Computed values

Formula & System & Functional & Remark & Barrier to permeation (highest point of the easiest path through the glass, relative to the free gas) [eV] & Barrier to diffusion (highest point of the easiest path through the glass, relative to the lowest site) [eV] \\
\hline
amorphous SiO$_2$ (low density) & one H2 molecule, bottleneck of one cell, d(center–nearest atom) = 3.24 Å in the unperturbed host, guest–host d$_{min}$ = 2.95 Å for H···O & rev-vdW-DF2 on r2SCAN+rVV10 geometries & not checked against measurements; the glass is a bond-switching model; the top is approximate, as no saddle converged & -0.07 & 0.05 \\